Q: What does DFT (LDA) give for Sn₆SiS₄O₄ in #216 (remark: doubtful: it includes the strain energy of another functional's geometry)?
A: The ΔEf is -1.10 eV atom⁻¹.

Task: estimate the optB86b-vdW result for HfZrCSb in #187.
Answer: ΔEf -0.86 eV atom⁻¹

Q: What does DFT-r2SCAN give for BaSrAg₂P₂ in #164?
A: The ΔEf is -0.89 eV atom⁻¹.

Task: estimate the DFT-HSE06 result for LaRh₂Ge₂ in #139 (remark: doubtful: it includes the strain energy of another functional's geometry).
Answer: ΔEf -1.10 eV atom⁻¹

Q: What does DFT-r2SCAN give for ZnAlAsS in R3m?
A: The ΔEf is -0.81 eV atom⁻¹.

Q: What does r²SCAN+rVV10 give for CrSe₂ in #205?
A: The ΔEf is -0.61 eV atom⁻¹.

Q: What does r²SCAN+D3(BJ) give for ScBi₃Se₂Te₄ in #6?
A: The ΔEf is -0.66 eV atom⁻¹.

Q: What does DFT-PBEsol give for MgSc₂Se in #166?
A: The ΔEf is -0.79 eV atom⁻¹.

Q: What does PET-OMat-S (machine-learned potential) give for Cr₂CuRuNi₂Ga₂ in #21 (remark: not the ground state)?
A: The ΔEf is -0.08 eV atom⁻¹.

Task: estimate the PET-MAD-S 1.6 (machine-learned potential) result for chalcopyrite CuGaS2 in I-42d.
Answer: ΔEf -0.74 eV atom⁻¹

Task: estimate the DFT (LDA) result for CsYZnSe₃ in #63 (remark: doubtful: it includes the strain energy of another functional's geometry).
Answer: ΔEf -1.42 eV atom⁻¹

Task: estimate the DFT-PBEsol result for MgSn₃S₂Se₂ in #160.
Answer: ΔEf -0.64 eV atom⁻¹

Task: estimate the BLYP result for γ-TaNO.
Answer: ΔEf -2.19 eV atom⁻¹

Q: What does LAK give for WMoRh2 in I4/mmm?
A: The ΔEf is -0.11 eV atom⁻¹.

Q: What does PET-OMat-S (machine-learned potential) give for La2MnZnN in P4/mmm?
A: The ΔEf is -0.62 eV atom⁻¹.

Task: estimate the MACE-MPA-0 (machine-learned potential) result for TlCdPCl6 in P312.
Answer: ΔEf -0.92 eV atom⁻¹

Q: What does DFT-HSE06 give for Ti₃Ag₂NiGaAl₂ in #38?
A: The ΔEf is -0.28 eV atom⁻¹.

Q: What does DFT-PBEsol give for VMnCd in #107?
A: The ΔEf is 0.12 eV atom⁻¹.

Task: estimate the WC result for Ba₂SrMgS₄ in #65 (remark: doubtful: it includes the strain energy of another functional's geometry).
Answer: ΔEf -1.82 eV atom⁻¹

Q: What does DFT-HSE06 give for Na3Cu2AuC6 in C2/m?
A: The ΔEf is 0.26 eV atom⁻¹.

Task: estimate the DFT-HSE06 result for Zr₃As₂O₃ in #63 (remark: doubtful: it includes the strain energy of another functional's geometry).
Answer: ΔEf -2.12 eV atom⁻¹

Q: What does PET-MAD-S 1.6 (machine-learned potential) give for Zr₃AgZn₂ in #123?
A: The ΔEf is -0.21 eV atom⁻¹.

Task: estimate the DFT-HSE06 result for Sn3TeSeI2 in Cm.
Answer: ΔEf -0.44 eV atom⁻¹

Q: What does MACE-MPA-0 (machine-learned potential) give for rhombohedral BaBiO3 in R-3?
A: The ΔEf is -1.98 eV atom⁻¹.

Q: What does DFT-HSE06 give for W2O2IBr3 in P1 (remark: doubtful: it includes the strain energy of another functional's geometry)?
A: The ΔEf is -1.00 eV atom⁻¹.

Q: What does DFT-HSE06 give for Ta₂VMoGa₂ in #115?
A: The ΔEf is -0.29 eV atom⁻¹.

Q: What does BLYP give for ScB₃N₄ in #115 (remark: doubtful: it includes the strain energy of another functional's geometry)?
A: The ΔEf is -1.03 eV atom⁻¹.

Q: What does DFT (LDA) give for NaK₂TlBr₄ in #65?
A: The ΔEf is -1.76 eV atom⁻¹.

Q: What does MS-PBEl give for MgZrAuZn in #216?
A: The ΔEf is -0.51 eV atom⁻¹.

Q: What does DFT-PBEsol give for Ga₄N₃P in #6?
A: The ΔEf is -0.35 eV atom⁻¹.

Q: What does r²SCAN+SOC give for Ti₄PAsBiSb in #10 (remark: doubtful: it includes the strain energy of another functional's geometry)?
A: The ΔEf is -0.76 eV atom⁻¹.

Q: What does PET-OMat-S (machine-learned potential) give for Li₂Na₂HfTe₄ in #21?
A: The ΔEf is -0.77 eV atom⁻¹.